At the r²SCAN+rVV10 level, the reaction AlMe3 → AlMe2* + Me* (AlMe3 = trimethylaluminium) at a full inhibitor layer of aniline (bound by aniline → C6H6N* + ½ H2; 2.0 per nm²), less one molecule per cell, on bare tungsten(110) (1.48 nm² cell) shows an Al–C distance of the forming or breaking bond in the activated complex of 2.23 Å, an Al–W distance of the forming or breaking bond in the activated complex of 2.73 Å and a C–W distance of the forming or breaking bond in the activated complex of 2.44 Å.